Formula & Space group & experiment & Method & Remark & E$_{f}$ [eV/atom] \\
\hline
monoclinic LaYSc$_{2}$Au$_{4}$In$_{4}$ & C2/m, no. 12 & - & vdW-DF2 & - & -0.6 \\
hexagonal Sr$_{2}$Zn$_{2}$GeSn & P$\bar{6}$m2, no. 187 & - & MS2 & doubtful: it includes the strain energy of another functional's geometry & -0.5 \\
In2GaAlAs4 & R3m & - & PET-OMAD-S+D3(BJ) (machine-learned potential) & - & -0.2 \\
BaSrZn4In2Ga2 & Amm2 & - & r²SCAN+rVV10+SOC & - & -0.4 \\
monoclinic Sr$_{2}$Zn$_{2}$In$_{2}$CdGa$_{3}$ & C2, no. 5 & - & OFR2 & - & -0.4 \\
cubic ordered In$_{0.5}$Ga$_{0.5}$ & Fd$\bar{3}$m, no. 227 & - & DFT-PBEsol & - & 0.1 \\
orthorhombic MgY$_{3}$N & Pmmm, no. 47 & - & r²SCAN+SOC & - & -0.8 \\
trigonal Nb$_{3}$Al$_{3}$Si$_{2}$C$_{4}$ & P$\bar{3}$m1, no. 164 & - & r²SCAN+SOC & - & -0.2 \\
orthorhombic zinc orthosilicate (Zn$_{2}$SiO$_{4}$) & Imma, no. 74 & Zn2SiO4 (willemite, R-3): formation enthalpy = -379.8 kcal/mol (298 K) & DFT-HSE06 & - & -2.0 \\
FrYTe2 & P63/mmc & - & r²SCAN+SOC & - & -1.6 \\
defect chalcopyrite zinc indium selenide & - & - & DFT-PBEsol & - & -0.6 \\
cubic MgPdCuSi & F$\bar{4}$3m, no. 216 & - & DFT-HSE06 & doubtful: it includes the strain energy of another functional's geometry & -0.4 \\
monoclinic Cd$_{3}$HgS$_{3}$Se & Pm, no. 6 & - & DFT-HSE06 & - & -0.7 \\
ZrCuSiAs-type LaZnAsO & - & - & DFT-r2SCAN & - & -2.1 \\
monoclinic Ca$_{2}$N$_{2}$S & C2/c, no. 15 & - & r²SCAN+SOC & - & -1.3 \\
Cu2HgSnTe3Se & Cm & - & MACE-MPA-0 (machine-learned potential) & - & -0.2 \\
tetragonal BaRhGa$_{3}$ & I4mm, no. 107 & - & MACE-MPA-0 (machine-learned potential) & - & -0.5 \\
rhombohedral AgYSSe & R3m, no. 160 & - & RPA@r²SCAN & - & -1.5 \\
ScNbS4 & C2/m & - & MS-PBEl & doubtful: it includes the strain energy of another functional's geometry & -1.2 \\
Ag2PbSiTe4 & I-42m & - & r²SCAN+SOC & doubtful: it includes the strain energy of another functional's geometry & -0.1 \\
Ba2Au & P-3m1 & - & DFT (LDA) & - & -0.5 \\
hexagonal Ti$_{4}$C$_{2}$SSe & P$\bar{6}$m2, no. 187 & - & vdW-DF2 & - & -1.1 \\
monoclinic Hg$_{3}$Al$_{3}$Sb$_{3}$SO$_{2}$ & Cm, no. 8 & - & DFT-r2SCAN & - & -0.6 \\
monoclinic NaLiZnPbSe$_{4}$ & Pc, no. 7 & - & DFT-HSE06 & - & -0.8 \\
Hf2Si3C5 & I-4m2 & - & DFT-PBEsol & - & -0.1 \\
trigonal Ga$_{2}$Al$_{2}$PBi$_{3}$ & P3m1, no. 156 & - & DFT-HSE06 & doubtful: it includes the strain energy of another functional's geometry & -0.1 \\
monoclinic Ba$_{3}$CaP$_{4}$As$_{4}$ & Cm, no. 8 & - & DFT-HSE06 & doubtful: it includes the strain energy of another functional's geometry & -0.8 \\
inverse Heusler Fe$_{2}$CoGa & - & - & MS2 & doubtful: it includes the strain energy of another functional's geometry & -0.2 \\
tetragonal AcAgOTe & P4/nmm, no. 129 & - & TM & - & -2.0 \\
trigonal Sb$_{2}$Al$_{2}$N$_{3}$P & P3m1, no. 156 & - & SevenNet-l3i5 (machine-learned potential) & doubtful: it relaxed to a cell whose proportions differ from the given one's by over 8% & -0.4 \\
trigonal Cd$_{2}$Mg$_{2}$SSe$_{3}$ & P3m1, no. 156 & - & DFT-PBEsol & - & -0.9 \\
A15 trimolybdenum silicide & - & formation enthalpy = -125.2 kJ/mol (single crystal, 298 K) & OFR2 & - & -0.3 \\